Crystal  System  Method  Remark  Result
gas-phase reaction CH3NCH2 → CH2NCH2 + H  -  a collision-limit estimate on CCSD(T)//PBE0-D3(BJ) with Lindemann falloff  not checked against measurements  upper bound on the rate constant as log10(k/s⁻¹), 300 °C, 100 Pa N2 -17.2
amorphous InGaZnO4 (cooled at 270 K/ps)  O atom (bonded to 1 In and 2 Ga; 3.85 Å from the defect) at interstitial H (charge -1; as H on metal; nearest metals In at 1.7 Å, Zn at 3.0 Å, Ga at 3.2 Å, Zn at 3.4 Å and Zn at 3.5 Å)  LAK on r2SCAN geometries  such values missed their lab check; a learned potential made the glass; usually not the lowest form at this charge  nuclear quadrupole coupling constant C_Q of ¹⁷O 4.94 MHz
free-standing (011) slab of polar orthorhombic (Pca21) HfO2 with 8 cation layers  polar axis c, with 1 × (OH⁻ added on the positive face and H⁺ added on the negative face) per 37 Å² cell  PBEsol on r2SCAN+rVV10 geometries  not checked against measurements; rough, as the bare film leaves this phase  formation energy per pair of surface charges from the clean film and H2O (negative when energetically favoured) -0.992 eV
reaction Ru(Me-amd)2(CO)2(g) + 7/2 CH3OH(g) → Ru(s) + 11/2 CO(g) + 2 N2(g) + 8 CH4(g)  Me-amd: N,N'-dimethylacetamidinate  rev-vdW-DF2  this method missed its lab check, putting depositions too far uphill  ΔE_elec of reaction 1.25 eV; Gibbs reaction energy at 200 °C, all gases at 1 bar each -6.96 eV; Gibbs reaction energy at 300 °C, all gases at 1 bar each -8.45 eV; Gibbs reaction energy at 400 °C, all gases at 1 bar each -9.92 eV